Computed values

Si3Ge in P-4m2 by DFT-PBEsol → bulk modulus K 88 GPa
Ru2GeSi in P21 by PET-OMat-S (machine-learned potential) → bulk modulus K 179 GPa
TaWCo4 in P-6m2 by PET-OMat-S (machine-learned potential) → bulk modulus K 224 GPa
ScInN2 in C2/m by DFT-PBE → bulk modulus K 178 GPa